Experimentally, ZrSiO4 (phase not stated) has a formation enthalpy of -2033 kJ/mol (298 K). At the GGA-PBEsol level, monoclinic zirconium(IV) silicate (ZrSiO₄) (space group P2₁) shows a heat of formation of -2.99 eV per atom.
At the rev-vdW-DF2 level, orthorhombic NbMnS₄ (space group Amm2) (+0.8% biaxial strain in the (100) plane) shows a length of lattice vector a of 11.71 Å, a lattice parameter b of 3.318 Å, a cell length c of 5.634 Å, a calculated density of 4.190 g/cc, an average distance from each atom to its closest neighbor of 2.390 Å and a minimum distance from Nb to its nearest neighbors of 2.463 Å.